Computed values

LDA run on (110) NaCl-type CaTe surface, 20.0 Å thick film finished: ionization energy = 4.21 eV
PBE+D3(BJ) run on 1T-SnSe2 (space group P-3m1), sheet, 3 layers finished: ionization energy = 5.90 eV
BLYP run on (11-20) ordered Sc0.5Al0.5N surface (space group R3m), 8.2 Å thick film finished: ionization energy = 3.93 eV
LDA run on CuPt-ordered InGaSb2 (space group R3m), (11-20) surface, 11.4 Å film finished: ionization energy = 4.61 eV
r2SCAN run on (010) Nb2Se3 surface (space group P21/m), 5.2 Å thick film finished: ionization energy = 4.86 eV
PBE run on (11-20) ferroelectric LiNbO3 surface, 10.4 Å thick film finished: ionization energy = 6.66 eV
PBE+D3(BJ) run on (10-10) wurtzite ZnSe surface, 10.3 Å thick film finished: ionization energy = 5.71 eV; vs lab value: ZnSe (F-43m): ionisation energy 6.7 eV (sum of band gap and electron affinity)
r2SCAN run on Na2ZnHfO4 (space group C2/m), (010) surface, 6.3 Å film finished: ionization energy = 5.14 eV